plutonium magnesium hydride PuMg2H7 (P41212, No. 92) by r2SCAN => electron density of states mass 6.5 m_e, effective density of conduction states at 300 K 4.1e+20 per cm³, distance to the next conduction band of its spin 0.00 eV, distance to the conduction bottom of the other spin 1.06 eV, hole mass 21 m_e, hole density of states mass 8.4 m_e
calcium carbonate (P-1, No. 2) by r2SCAN => electron density of states mass 2.6 m_e, effective density of conduction states at 300 K 1.1e+20 per cm³, distance to the next conduction band 0.54 eV, hole mass 4.0 m_e, hole density of states mass 4.5 m_e, effective density of valence states at 300 K 2.4e+20 per cm³
potassium yttrium gallium bromide K2YGaBr6 (R3, No. 146) by r²SCAN+rVV10 => electron density of states mass 2.5 m_e, effective density of conduction states at 300 K 9.9e+19 per cm³, distance to the next conduction band 0.19 eV, hole mass 1.4 m_e, hole density of states mass 1.5 m_e, effective density of valence states at 300 K 4.5e+19 per cm³
C4H14ClErO9 (C2/c, No. 15) by r²SCAN+rVV10 => electron density of states mass 10 m_e, effective density of conduction states at 300 K 8.2e+20 per cm³, distance to the next conduction band 0.00 eV, hole mass 2.8 m_e, hole density of states mass 2.7 m_e, effective density of valence states at 300 K 1.1e+20 per cm³
UCeBr2Cl4 (Pm, No. 6) by r²SCAN+U => electron density of states mass 39 m_e, effective density of conduction states at 300 K 6.2e+21 per cm³, distance to the next conduction band of its spin 0.02 eV, hole density of states mass 24 m_e, effective density of valence states at 300 K 2.9e+21 per cm³, distance to the next valence band of its spin 0.07 eV
yttrium silver indium sulfide YAg2InS4 (Imma, No. 74) by r2SCAN => electron density of states mass 0.31 m_e, effective density of conduction states at 300 K 4.3e+18 per cm³, distance to the next conduction band 0.02 eV, hole mass 0.71 m_e, hole density of states mass 1.4 m_e, effective density of valence states at 300 K 4.3e+19 per cm³
lithium nickel tin oxide Li5Ni5Sn2O12 (C2, No. 5) by r²SCAN+U => electron density of states mass 8.1 m_e, effective density of conduction states at 300 K 5.7e+20 per cm³, distance to the next conduction band of its spin 1.87 eV, hole mass 9.7 m_e, hole density of states mass 9.7 m_e, effective density of valence states at 300 K 7.6e+20 per cm³
PtTe2S6 (C2/m, No. 12) by r²SCAN+rVV10 => electron density of states mass 1.2 m_e, effective density of conduction states at 300 K 3.4e+19 per cm³, distance to the next conduction band 0.49 eV, hole mass 1.1 m_e, hole density of states mass 3.3 m_e, effective density of valence states at 300 K 1.5e+20 per cm³
K4NpPu3O12 (C2/m) by r2SCAN => electron density of states mass 3.0 m_e, effective density of conduction states at 300 K 1.3e+20 per cm³, distance to the next conduction band of its spin 0.07 eV, distance to the conduction bottom of the other spin 0.85 eV, hole mass 5.3 m_e, hole density of states mass 4.6 m_e
gallium aluminum sulfide GaAlS3 (Pnma, No. 62) by r2SCAN => electron density of states mass 1.4 m_e, effective density of conduction states at 300 K 4.4e+19 per cm³, distance to the next conduction band 0.00 eV, hole mass 2.0 m_e, hole density of states mass 3.4 m_e, effective density of valence states at 300 K 1.6e+20 per cm³
yttrium silver indium sulfide Y3Ag4InS8 (R-3m, No. 166) by r²SCAN+rVV10 => electron density of states mass 0.24 m_e, effective density of conduction states at 300 K 3e+18 per cm³, distance to the next conduction band 2.18 eV, hole mass 0.73 m_e, hole density of states mass 2.3 m_e, effective density of valence states at 300 K 8.5e+19 per cm³
barium calcium magnesium fluoride Ba2CaMg3F12 (R-3m, No. 166) by r2SCAN => electron density of states mass 0.52 m_e, effective density of conduction states at 300 K 9.4e+18 per cm³, distance to the next conduction band 0.27 eV, hole mass 9.1 m_e, hole density of states mass 17 m_e, effective density of valence states at 300 K 1.7e+21 per cm³